DFT-r2SCAN gives LaMgSn (No. 129) a L* (CIELAB colour) of 76, an a* (CIELAB colour) of 3, a CIELAB b* of -3 and a CIE 1976 a,b chroma of 4.

DFT-r2SCAN gives Fe<sub>4</sub>Co (No. 12) an ε<sub>2</sub>^inter(0.5 eV) of 39, an ε<sub>2</sub>^inter(0.75 eV) of 28, an ε<sub>2</sub>^inter(1 eV) of 25, an ε<sub>2</sub>^inter(1.25 eV) of 24, an ε<sub>2</sub>^inter(1.5 eV) of 22 and an ε<sub>2</sub>^inter(2 eV) of 18.

DFT-r2SCAN gives La<sub>2</sub>IrPt<sub>3</sub>As<sub>4</sub> (No. 115) a bare plasma frequency ω<sub>pl</sub> of 3.31 eV, an RMS Fermi velocity of 5.24 ×10⁵ m/s, an interconnect figure of merit ρλ of 25.5 ×10⁻¹⁶ Ω m², a ħω_p,min of 2.54 eV, a largest intraband plasma frequency of 3.63 eV and a ρλ product along the best axis of 20.3 ×10⁻¹⁶ Ω m².

DFT-r2SCAN predicts that Fr<sub>2</sub>NaCdF<sub>6</sub> (No. 225) has a 4d-projected electron count per Cd site in the occupied bands of 9.8, a barycentre of the filled part of the Cd 4d band referenced to the Fermi energy of -5.69 eV, a 2p-projected electron count per F site in the occupied bands of 5.7 and a barycentre of the filled part of the F 2p band referenced to the Fermi energy of -1.40 eV.

r2SCAN+rVV10 gives Cs3Hf2P5S18 (Cc) an energy offset between the first and second valence bands of 0.00 eV.

r2SCAN+rVV10 gives C<sub>5</sub>H<sub>8</sub>BrIN<sub>2</sub>OS (No. 2) a S quadrupolar coupling constant C<sub>Q</sub> (absolute value) of 28.9 MHz, a position of the highest-frequency peak in the sulfur NQR spectrum of 15.9 MHz, an electric field gradient V<sub>zz</sub> at I of 157 ×10²¹ V/m², an electric field gradient asymmetry η at the iodine nucleus of 0.02, an I quadrupolar coupling constant C<sub>Q</sub> (absolute value) of 2606 MHz and a position of the highest-frequency peak in the iodine NQR spectrum of 782 MHz.

DFT-r2SCAN predicts that LaAgZn<sub>3</sub> (No. 63) has a volume-specific absorption cross-section σ<sub>abs</sub>/V of a small sphere in H₂O (400–700 nm) of 26 μm²/μm³ and a volume-specific absorption cross-section σ<sub>abs</sub>/V of a small sphere in H₂O (700–1350 nm) of 4.6 μm²/μm³.

r2SCAN+rVV10 gives Ag2Sn3Se4 (C2/m) a 4d-projected electron count per Ag site in the occupied bands of 9.8, a mean energy of the filled silver 4d states measured from the valence band edge of -4.21 eV, a 5s-projected electron count per Sn site in the occupied bands of 1.9, a mean energy of the filled tin 5s states measured from the valence band edge of -6.01 eV, a 5p-projected electron count per Sn site in the occupied bands of 1.7 and a 4p-projected electron count per Se site in the occupied bands of 4.6.

DFT-r2SCAN gives NiPt5Ga2 (Pbam) a NN Ni–Pt separation of 2.60 angstrom and a NN Pt–Ga separation of 2.62 angstrom.

DFT-r2SCAN predicts that Sr3PdP4 (Immm) has a second-order elastic constant C<sub>44</sub> of 40.1 GPa, a second-order elastic constant C<sub>55</sub> of 27.1 GPa and a second-order elastic constant C<sub>66</sub> of 18.4 GPa.

DFT-r2SCAN gives ScAl<sub>3</sub> (No. 139) a dip position in the reflection spectrum of 420 nm and a dip reflectance of 53 %.

r2SCAN + spin-orbit coupling gives CsK<sub>2</sub>PdF<sub>5</sub> (No. 127) a valence-band spin-splitting energy of 0.00 meV, a valence-band spin-splitting constant of 0.00 eV Å, a conduction-band spin splitting Δ<sub>c</sub> of 0.00 meV and a conduction-band spin-splitting coefficient α of 0.00 eV Å.

r2SCAN+rVV10 gives KTcCl<sub>5</sub> (No. 2) a conduction-band effective mass along the [10−1] axis of 0.42 m0.

r2SCAN+rVV10 predicts that Ag<sub>2</sub>HgGeSe<sub>2</sub>S<sub>2</sub> (No. 5) has an energy offset between the first and second valence bands of 0.03 eV.

DFT-r2SCAN predicts that MgPt<sub>7</sub>In<sub>2</sub>P<sub>2</sub> (No. 139) has a Pt-5d N(E<sub>F</sub>) per eV per Pt atom of 0.24, an In-5s N(E<sub>F</sub>) per eV per In atom of 0.12, an In-5p N(E<sub>F</sub>) per eV per In atom of 0.42 and a P-3p N(E<sub>F</sub>) per eV per P atom of 0.32.

r2SCAN + spin-orbit coupling predicts that (C<sub>4</sub>N<sub>2</sub>S<sub>6</sub>F<sub>4</sub>)(AsF<sub>6</sub>)<sub>2</sub> (No. 2) has a r2SCAN+SOC band gap of 0.93 eV.

DFT-r2SCAN predicts that Ca<sub>5</sub>LaAg<sub>6</sub> (No. 65) has a modulus of rigidity (G) of 18.5 GPa, a Young's modulus of 48.5 GPa, a Poisson coefficient of 0.31, a D<sub>calc</sub> of 5.36 g/cm3, a hydrostatic bulk modulus of 42.8 GPa and an elastic anisotropy index Aᵁ of 0.14.

DFT-r2SCAN gives VNi<sub>2</sub>B<sub>4</sub> (No. 71) a modulus of rigidity (G) of 161 GPa, a Young's modulus of 406 GPa, a Poisson coefficient of 0.26, a D<sub>calc</sub> of 6.38 g/cm3, a hydrostatic bulk modulus of 281 GPa and an elastic anisotropy index Aᵁ of 0.16.

DFT-r2SCAN gives La<sub>2</sub>Pd<sub>5</sub>Zn<sub>12</sub> (No. 166) a hyperbolic window width of 0.00 eV and a mean imaginary part of the interband dielectric function from 800 to 2500 nm of 53.

r2SCAN+rVV10 predicts that La<sub>4</sub>RhPSe<sub>2</sub> (No. 10) has a volume-specific absorption cross-section σ<sub>abs</sub>/V of a small sphere in H₂O (400–700 nm) of 12 μm²/μm³ and a volume-specific absorption cross-section σ<sub>abs</sub>/V of a small sphere in H₂O (700–1350 nm) of 8.7 μm²/μm³.

r2SCAN+rVV10 predicts that NbOBr3 (P-421m) has a mean atoms-in-molecules (AIM) basin volume for Nb of 11.3 Å³, a mean atoms-in-molecules (AIM) basin volume for O of 14.7 Å³ and a mean atoms-in-molecules (AIM) basin volume for Br of 34.7 Å³.

DFT-r2SCAN predicts that Ag<sub>5</sub>Au<sub>4</sub>In (No. 12) has an ε′(633 nm) of -16 and an optical dielectric constant (imaginary part, 633 nm) of 5.6.

DFT-r2SCAN predicts that Sb<sub>2</sub>O<sub>5</sub> (No. 15) has a mean atoms-in-molecules (AIM) basin volume for Sb of 9.0 Å³ and a mean atoms-in-molecules (AIM) basin volume for O of 12.5 Å³.

r2SCAN+rVV10 predicts that Ag<sub>2</sub>GaCl<sub>6</sub> (No. 15) has a mean atoms-in-molecules (AIM) basin volume for Ag of 17.7 Å³, a mean atoms-in-molecules (AIM) basin volume for Ga of 11.1 Å³ and a mean atoms-in-molecules (AIM) basin volume for Cl of 28.0 Å³.